Simulation summary

crystal  space group  theory  mean W–neighbor distance (6 nearest neighbors) [angstrom]
Se$_4$WZr  Cm  r²SCAN+D3(BJ)  2.563